DFT results

Mg3B4O in R-3m, rhombohedral / anisotropic Eliashberg theory in PBEsol / superconducting temperature by anisotropic Eliashberg theory: 24.8 K
Mo2TaS6 in P63/mcm, hexagonal / anisotropic Eliashberg theory in PBEsol / superconducting temperature by anisotropic Eliashberg theory: 0.3 K
HgBa4Si in P21/m, monoclinic / anisotropic Eliashberg theory in PBEsol / superconducting temperature by anisotropic Eliashberg theory: 1.8 K
V3CoBe3B2 in P-62m / anisotropic Eliashberg theory in PBEsol / superconducting temperature by anisotropic Eliashberg theory: 4.7 K